Simulation summary

| Formula | System | Method | Shortest distance from the molecule's Cl to the surface's Mo [Å] | Closest Mo···Mo contact between the adsorbed molecule and the surface [Å] | Vertical distance of the precursor's Mo above the undisturbed layer's highest heavy atom [Å] | net Bader charge on the adsorbed molecule [e] |
|---|---|---|---|---|---|---|
| Mo(110) (clean surface) | MoCl5 adsorbed on a full inhibitor layer of butyl(dimethylamino)dimethylsilane (bound by SiMe2(nBu)(NMe2) → SiC8H20N* + ½ H2; 2.0 per nm²), less one molecule per cell,, 1.54 nm² cell | r²SCAN+rVV10 | 2.53 | 2.72 | -2.6 | -2.17 |